{"compound": "reaction SiF3I(a) → SiF2I(a) + F(a) on δ-Ni2Si(100), Ni termination, b < a < c axis convention", "method": "RPBE//rev-vdW-DF2", "remark": "not checked against measurements; a bond is so stretched that an adsorbate may be little more than its pieces", "ΔE of reaction with adsorbates at infinite separation [eV]": -0.51}
{"compound": "3-layer stack of BN in Ab Bc Cb stacking", "system": "stacking sequence read from the bottom up, capital letters denote anions", "method": "rev-vdW-DF2", "remark": "not checked against measurements", "a (constrained to the monolayer lattice constant aML) [angstrom]": 2.509, "interlayer E_bind (per interface) [meV Å⁻²]": 20.72, "electrostatic potential offset between vacuum plateaus (top minus bottom) [mV]": 137.9, "P_2D (out of plane, positive upward) [pC/m]": 1.221}
{"compound": "the gas-phase reaction GeCl3(NMe2) → GeCl2(NMe2) + Cl", "method": "a collision-limit estimate on r2SCAN-D4//PBE0-D3(BJ)", "remark": "not checked against measurements", "log10 of an upper bound on the high-pressure rate constant in s⁻¹ at 200 °C": -21.3, "log10 of an upper bound on the high-pressure rate constant in s⁻¹ at 300 °C": -14.5, "log10 of an upper bound on the high-pressure rate constant in s⁻¹ at 400 °C": -9.8}
{"compound": "amorphous Ga-Zn oxide (Ga:Zn = 1:5)", "system": "Zn atom (neighbours O at 1.93, 1.94 and 2.00 Å; nearest metal Zn at 2.88 Å; 1.99 Å from the defect) at an O vacancy holding one H (charge 0; as H on metal; the missing O was bonded to 1 Ga and 3 Zn; nearest metals Ga at 1.7 Å, Zn at 2.0 Å, Zn at 2.0 Å, Zn at 2.2 Å and Zn at 3.1 Å)", "method": "HSE06 on r2SCAN geometries", "remark": "a learned potential made the glass; this form is never the stable one in HSE06", "s contribution to the local spin moment in the PAW sphere [electrons]": 0.025, "np↑ − np↓ within the atomic PAW sphere [electrons]": 0.039, "l = 2 spin population in the atom's PAW augmentation sphere [electrons]": 0.014}
{"compound": "bare Mo(110)", "system": "reaction SiMe2(C2H4CF3)(NMe2) → C7H15F3NSi* + H* (by C-H scission; SiMe2(C2H4CF3)(NMe2) = (dimethylamino)dimethyl(3,3,3-trifluoropropyl)silane), 1.12 nm² cell, gas at 10 Pa", "method": "transition-state theory on optB88-vdW//r2SCAN+rVV10", "remark": "r2SCAN+rVV10 missed its lab check on sticking probabilities; assumes that the H is carried off", "log10 of the site-normalized net reaction rate in s⁻¹ at 150 °C, with competing channels neglected": 4.3, "log10 of the site-normalized net reaction rate in s⁻¹ at 250 °C, with competing channels neglected": 4.2, "log10 of the site-normalized net reaction rate in s⁻¹ at 350 °C, with competing channels neglected": 3.9, "log10 of the site-normalized net reaction rate in s⁻¹ at 450 °C, with competing channels neglected": 3.2}
{"compound": "indium nitride (InN)", "space_group": "P6_3mc, hexagonal", "system": "yttrium on an indium site at an I1-type (0001) stacking fault, in the q = 0 charge state", "method": "r2SCAN", "net atomic charge of Y from Bader analysis, site nearest the fault plane [e]": 2.02, "nearest-neighbor distance of Y on the site nearest the fault plane [angstrom]": 2.235, "Bader charge of Y far from the fault [e]": 2.02, "Y nearest-neighbour distance far from the fault plane [angstrom]": 2.235, "defect relaxation volume away from the fault, in the bulk-like region [Å3]": 4.9}
{"compound": "dissociation of SiHN(C(CH3)(NCH3))(CH3)* into SiN(C(CH3)(NCH3))(CH3)* and H* on Ru(0001)", "method": "RPBE//rev-vdW-DF2", "Ea from the adsorbed reactant [eV]": 0.33}
{"compound": "zinc-blende-type GaN alloyed with Ca and Ti at cation fractions of 25% and 25%, respectively", "system": "zero stress, one Ga24Ca12Ti12N48 special quasirandom structure (SQS)", "method": "LDA", "remark": "not checked against measurements", "lattice parameter a [angstrom]": 4.649}
{"compound": "S-substituted amorphous InGaZnO4 (3.4 O/nm² replaced, initially bare surface)", "system": "surface unit cell of 1.16 nm²", "method": "RPBE//r2SCAN+rVV10", "remark": "one patch of a glass that a learned potential made", "modification-induced vacuum level shift, measured against the potential deep inside the slab [eV]": 0.17}
{"compound": "amorphous Al2O3 with 7.2 OH/nm²", "system": "reaction O-H* + MoO2Cl2 → O-MoO2Cl* + HCl at a full inhibitor layer of aniline (bound by aniline + OH* → C6H6N* + H2O; 4.5 per nm²), less one molecule per cell,, 1.11 nm² supercell, gas pressure 10 Pa", "method": "transition-state theory on optB88-vdW//r2SCAN+rVV10", "remark": "not checked against measurements; a structure isn't fully relaxed; from a constrained structure, not a true saddle; one patch of a glass that a learned potential made; the slab has a lower form; with estimated vibrations", "log10 of the site-normalized net reaction rate in s⁻¹ at 250 °C, with competing channels neglected": -0.2, "log10 of the site-normalized net reaction rate in s⁻¹ at 400 °C, with competing channels neglected": -0.5, "log10 of the site-normalized net reaction rate in s⁻¹ at 550 °C, with competing channels neglected": -0.6}
{"compound": "amorphous mixed oxide of indium, gallium and zinc in the atomic proportions 2:2:1", "system": "Zn atom (neighbours O at 1.89, 1.92, 1.95 and 2.09 Å; nearest metal Ga at 2.91 Å; 2.39 Å from the defect) at interstitial H (charge +1; as a hydroxyl; nearest metals Zn at 2.4 Å, Zn at 2.6 Å, In at 2.7 Å, In at 2.7 Å and In at 2.8 Å)", "method": "LAK on r2SCAN geometries", "remark": "such values missed their lab check; a learned potential made the glass", "⁶⁷Zn NQCC (C_Q) [MHz]": 26.3, "EFG asymmetry parameter η": 0.29}
{"compound": "acetylacetone (enol) adsorbed on TiN(111), with a full layer of O in the places of the next N, and H on one O in three", "system": "coverage 1.08 per nm², intact", "method": "r2SCAN+rVV10", "remark": "not checked against measurements; an idealized termination", "adsorption energy, defined as E(adsorbate/surface) − E(surface) − E(free adsorbate) [eV]": -1.06}
{"compound": "the reaction cyclo[CH(SiH)CHCHCHCH]* → (Cp)* + SiH* on Si-terminated CoSi2(111)", "method": "RPBE//rev-vdW-DF2", "remark": "not checked against measurements", "ΔE of reaction with adsorbates at infinite separation [eV]": 0.05}
{"compound": "gas-phase abstraction reaction of Cl atoms with SiH2Cl2 to give SiHCl2 and HCl", "method": "ωB97X-D3(BJ)", "length of the reacting Si–H bond in the first reactant [angstrom]": 1.47, "first-reactant Mayer bond order for the Si–H bond that undergoes reaction": 0.94, "Hirshfeld stockholder charge of the first reactant's silicon atom [e]": 0.35}
{"compound": "rhodium aluminide (RhAl)", "space_group": "Pm-3m, cubic", "system": "isolated 1.04 nm thick (100) slab, 7-atomic-layer slab with two Al-terminated surfaces", "method": "RPBE on rescaled r2SCAN geometries", "remark": "this method missed its lab check on elements' work functions; the relaxation wasn't fully converged", "work function Φ [eV]": 3.84}
{"compound": "monoclinic HfO2", "space_group": "P21/c", "system": "interstitial Mo, net spin 1 μB at charge +3 and 2 μB at charge +2, in a metastable form at charge +2", "method": "DD-r2SCAN + one-dimensional multiphonon theory with HSE06 coupling", "remark": "a lower electronic state was found; from an extrapolated curve; other routes probably dominate; such values missed their lab check badly, and real capture can be far faster", "electron capture cross section by direct multiphonon emission at 300 K for the defect in charge state +3 [cm²]": 9.5e-21}
{"compound": "gas-phase reaction OCHNCO → NCHO + CO", "method": "ωB97M-V//PBE0-D3(BJ)", "remark": "not checked against measurements", "reaction enthalpy at 298 K [kJ mol⁻¹]": 349.8}
{"compound": "amorphous RuO2 film on Ru(0001) bearing 3.8 OH/nm² (model of the native oxide on Ru)", "system": "HfCl4 adsorbed on a full inhibitor layer of acetylacetone (enol) (bound by Hacac + OH* → C5H7O2* + H2O; 2.5 per nm²), 1.57 nm² surface unit cell", "method": "transition-state theory on rev-vdW-DF2//r2SCAN+rVV10", "remark": "not checked against measurements; its electronic state is in doubt; one patch of a glass that a learned potential made; with estimated vibrations", "Arrhenius parameter Ea of molecular desorption at 250 °C [eV]": 1.35, "log10 of the rate constant for non-dissociative desorption in s⁻¹ at 150 °C": 2.6, "log10 of the rate constant for non-dissociative desorption in s⁻¹ at 250 °C": 5.7, "log10 of the rate constant for non-dissociative desorption in s⁻¹ at 350 °C": 7.8}
{"compound": "Cl-transfer step from adsorbed SiCl2(CH3)2 to the Ir(111) surface, SiCl2(CH3)2* → SiCl(CH3)2* + Cl*", "method": "harmonic transition-state theory on optB88-vdW//rev-vdW-DF2", "remark": "the same calculation in rev-vdW-DF2 missed its lab check on barriers", "log10 of the forward rate coefficient in s⁻¹ at 200 °C": 6.0, "log10 of the forward rate coefficient in s⁻¹ at 300 °C": 7.0, "log10 of the forward rate coefficient in s⁻¹ at 400 °C": 7.8, "log10 kb (s⁻¹ per site, unit coverages) at 300 °C": -1.4, "log10 of the reactive sticking coefficient at 300 °C": -3.8}
{"compound": "gaseous MoCl5", "system": "10 Pa in N2 diluent (100 Pa)", "method": "unimolecular rate theory on ωB97M(2)//PBE0-D3(BJ)", "remark": "the same calculation in ωB97M-V missed its lab check on main-group rates", "lg(k_upper / s⁻¹) at 100 °C, one-step unimolecular decomposition, sum over channels": -9.1, "lg(k_upper / s⁻¹) at 200 °C, one-step unimolecular decomposition, sum over channels": -4.0, "lg(k_upper / s⁻¹) at 300 °C, one-step unimolecular decomposition, sum over channels": -1.0, "lg(k_upper / s⁻¹) at 400 °C, one-step unimolecular decomposition, sum over channels": 0.9, "temperature at which the upper bound on the total single-step unimolecular decomposition rate constant reaches 0.01 s⁻¹ [°C]": 260}
{"compound": "reaction C2H3(g) + e⁻ → CH2C⁺(g) + H⁻(g) + e⁻", "system": "parent molecule: vinyl radical", "method": "B2GP-PLYP-D3(BJ)//ωB97X-D3(BJ)", "remark": "not checked against measurements", "0 K thermochemical threshold energy [eV]": 14.12}
{"compound": "ordered Ge0.25Si0.75", "space_group": "P-4m2, tetragonal", "system": "Sr_Ge center, ordered phase of the alloy", "method": "r2SCAN with HSE06 band edges", "remark": "this method missed its lab check", "trap level Et − Ev (0/−1) [eV]": 0.58, "trap depth Ec − Et (0/−1) [eV]": 0.34}
{"compound": "C + Xe system (two neutral atoms in free space)", "system": "lowest electronic state found, unrestricted calculation", "method": "scalar-relativistic r2SCAN", "number of excess majority-spin electrons at a distance of 0.15 Å": 0.00, "number of excess majority-spin electrons at a distance of 0.2 Å": 0.00, "number of excess majority-spin electrons at a distance of 0.25 Å": 0.00, "number of excess majority-spin electrons at a distance of 0.3 Å": 0.00, "number of excess majority-spin electrons at a distance of 0.35 Å": 0.00, "number of excess majority-spin electrons at a distance of 0.4 Å": 2}
{"compound": "tungsten (W)", "space_group": "Im-3m, cubic", "system": "isolated 3.01 nm thick (100) slab, 19 ML thick", "method": "r2SCAN", "density of states at the Fermi level [states/(eV atom)]": 0.619}